First-principles data

Formula  Space group  Case  Method  Remark  Result
ScZr3Co8  R3m  -  r2SCAN  -  lattice constant a 4.825 Å; lattice constant c 23.64 Å
Ru5Si3  P6_3/mcm, no. 193  neutral Si on the Ru site (Si_Ru) (14-fold site), 32-atom host supercell, Ru-rich regime  PBEsol  -  formation energy 1.7 eV
ZrFe4Si2  P4_2/mnm, no. 136  -  HSE06  doubtful: it includes the strain energy of another functional's geometry  formation energy -0.3 eV per atom
AgCuIn2Te4  I-42m, no. 121  (100) face, t_film = 9.5 Å  PBEsol  -  ionization potential 5.0 eV